Computed values

* 2H-AlP(10-10) surface, 10.0 Å thin film: revTPSS (remark: doubtful: it includes the strain energy of another functional's geometry) γ_surf 0.81 J/m²
* Ag2CuSn (space group P21/m, no. 11): DFT-PBEsol E_form 0.00 eV/atom
* BaMg2P2(11-20) surface (space group P-3m1, no. 164), 11.0 Å thin film: PBE0@PBE calculated E_g^dir 2.698 eV
* HfVSi4(0 1 0) surface (space group Amm2, no. 38), 7.1 Å thin film: DFT-PBE electron affinity 4.55 eV
* ordered Sn0.2Si0.8C (space group R3m, no. 160), P at the C position (site 4 of 5), 1-in-20 replacement: DFT-PBEsol calculated E_LUMO − E_HOMO 0.000 eV
* α-Li2O(1 1 1) surface, 16.0 Å thin film: PBE+D3 electron affinity 0.78 eV
* Mg2Si (space group Fm-3m, no. 225): DFT-PBEsol lattice constant a 6.325 Å, crystal density 2.013 g/cm3, mean nearest-neighbor separation 2.739 Å, shortest interatomic distance 2.739 Å [experimental value: a = 6.351 Å, density = 1.99 g/cm³ (300 K)]
* InCu3O2(1 0 0) surface (space group P2, no. 3), 4.6 Å thin film: PBE+U electron affinity 3.40 eV
* wakefieldite (YVO4), (1 1 0) surface, 7.5 Å thin film: RPBE (remark: doubtful: it includes the strain energy of another functional's geometry) γ_surf 0.51 J/m²
* high-temperature clinoenstatite (MgSiO3), (0 0 1) surface, 4.9 Å thin film: PBE+D3 electron affinity 2.49 eV
* TaTiSe4 (space group P-6m2), neutral Se vacancy (next to 3 Ta), 24-atom cell, from the pure elements: DFT-r2SCAN (remark: doubtful: it includes the strain energy of another functional's geometry) formation energy 2.31 eV
* ordered Si0.75Ge0.25O2 (space group P3m1, no. 156): DFT-PBEsol atomic volume 18.0 Å^3/atom
* HfCoSi, (110) film, about 8 Å thick (on the ordered crystal's own axes), with Fe for the outermost Co: DFT-PBE E_vac − E_F 3.78 eV
* monoclinic Cr5Te8, neutral Te vacancy (site 1 of 3), Te-rich case, periodic cell with 26 atoms: MACE-MPA-0 (machine-learned potential) formation energy 1.70 eV
* Cs2TiCl4Br2 (space group Imm2, no. 44): revTPSS calculated E_g^dir 1.827 eV
* PbSrNb2O6 (space group Cmmm, no. 65), P at the O position (2-fold site), 1-in-18 replacement: r2SCAN+rVV10 density of states N(E) averaged over approximately E_F ± 0.4 eV 0.284 states/eV per atom
* MnTiSe3 (space group P1, no. 1), neutral Ti vacancy, 30 atoms/cell: DFT (LDA) density of states N(E) averaged over approximately E_F ± 0.4 eV 0.478 states/eV per atom, DOS spin polarization near E_F -2.46 %, total spin moment per cell 0.891 μB, largest atomic spin magnetic moment 4.141 μB
* h-MgO (space group P63/mmc), (10-10) surface, 9.1 Å film: DFT-PBEsol calculated E_g^dir 3.076 eV [experimental value: bulk MgO (rock-salt, Fm-3m): band gap = 7.8 eV (approximate)]
* CsRbLu2Se4 (space group C2/m), (010) surface, 10.4 Å film: DFT-PBE electron affinity 2.22 eV
* SrCuSb (space group P63/mmc, no. 194), neutral Cu self-interstitial, 24 atoms/cell: DFT-r2SCAN (remark: doubtful) density of states N(E) averaged over approximately E_F ± 0.4 eV 0.175 states/eV per atom
* GaB2Al3As6 (space group P31m, no. 157): DFT-PBEsol E_form -0.13 eV/atom
* NbV4Si3 (space group I4/mcm, no. 140): DFT (LDA) density of states N(E) averaged over approximately E_F ± 0.4 eV 0.745 states/eV per atom
* NbMo5(0 1 0) surface (space group Cmmm, no. 65), 13.3 Å thin film: DFT (LDA) mean nearest-neighbor separation 2.662 Å, film thickness (nucleus to nucleus) 10.99 Å, shortest interatomic distance 2.633 Å
* TiSiN2O (space group P21, no. 4): DFT-HSE06 calculated E_gap 3.69 eV
* rhombohedral Bi2Te3: PBEsol+D3(BJ) calculated E_g^dir 0.351 eV [experimental value: smallest direct gap = 0.18 eV]
* Ru2Ni2Cu(0 0 1) surface (space group C2/m, no. 12), 5.4 Å thin film: DFT-PBEsol γ_surf 3.68 J/m²
* delafossite CuRhO2(11-20) surface, 4.6 Å thin film: DFT-r2SCAN γ_surf 1.59 J/m²
* CsBrF4 (space group Immm, no. 71), neutral F vacancy (site 1 of 3), 24 atoms/cell: DFT-PBEsol total spin moment per cell 1 μB, largest atomic spin magnetic moment 0.344 μB
* YCl3 (space group C2/m), sheet, 2 layers: LAK electron affinity 3.27 eV
* Ga2S3 (space group R-3), (11-20) surface, 9.3 Å film: r2SCAN+rVV10 (remark: doubtful: the cells may differ in a second way, such as a distortion that only some of them made, so their differences needn't come from the stated change) electron affinity 5.15 eV
* InSbSTe2, ultrathin sheet: r2SCAN+D4 (remark: doubtful) IP 5.83 eV
* LiBiF6 (space group R-3), Mo substituting for Bi, 1 in 4: DFT-PBE lattice constant a 5.396 Å, lattice constant c 14.12 Å, average nearest-neighbor distance at the 6-coordinate dopant site 1.864 Å, ΔV/V (per-atom volumes) 0.056 %